Formula  Case  Theory  Remark  ²H QCC (C_Q) [MHz]  EFG tensor asymmetry
amorphous InGaZnO4 of low density (5.24 g/cm³)  H atom (neighbours In at 1.79 Å (which has 5 O), In at 1.92 Å (4 O); nearest O at 2.35 and 2.37 Å) at interstitial H (charge -1; as H on metal; nearest metals In at 1.8 Å, In at 1.9 Å, Zn at 2.6 Å, Ga at 2.8 Å and In at 3.4 Å)  LAK on r2SCAN geometries  such values missed their lab check, which had only other elements; a learned potential made the glass; usually not the lowest form at this charge; includes a lasting rearrangement of the glass  0.060  0.44